Simulation summary

ScInS2 (11-20) surface in R-3m, rhombohedral, 7.4 Å film / HSE06 / calculated energy gap: 1.69 eV
PtPd6Au in P4/mmm, Cu substituting for Pt, 1 in 4 / PBEsol / substitution energy E_sub: -0.18 eV
CaAuSb, (10-10) slab, about 8 Å thick, with Ag for the outermost Au / HSE06 / ionisation energy: 4.25 eV
SrAgCu2Sb2 in P-3m1, trigonal / SOGGA (remark: doubtful: it includes the strain energy of another functional's geometry) / formation energy from the elements: -0.30 eV/atom
Fe2Co in P-3m1, trigonal / HSE06 / volume: 12.0 A^3/atom
YAgAl in P-62m, (10-10) surface, 18.6 Å film / r2SCAN+SOC / density of states N(E) averaged over approximately EF ± 0.2 eV: 0.652 states/eV per atom
Zr4PdAu (110) surface in P4/mmm, tetragonal, 9.3 Å film / r2SCAN / E_surf: 1.83 J m⁻²
Hf2V2C3 in C2/m, monoclinic, substitutional yttrium impurity at the hafnium site, 1 in 10 / r2SCAN / substitution energy E_sub: 1.36 eV
Cu2AlBSe4 in I-4, tetragonal, substitutional nickel impurity at the boron site, 1 in 4 / PBEsol (remark: doubtful) / substitution energy E_sub: 0.20 eV
Ti5Ge3 in P63/mcm, hexagonal, substitutional platinum impurity at the titanium site (8-fold site), 1 in 20 / r2SCAN / density of states N(E) averaged over approximately EF ± 0.4 eV: 0.717 states/eV per atom
Ti4AlSiC2 in P-6m2, hexagonal, substitutional tantalum impurity at the titanium site (site 1 of 2), 1 in 16 / PBEsol / substitution energy E_sub: 0.25 eV
dicalcium stannate in Pbam, orthorhombic / optB88-vdW / calculated minimum direct band gap: 2.938 eV [experimental value: band gap 5.05 eV]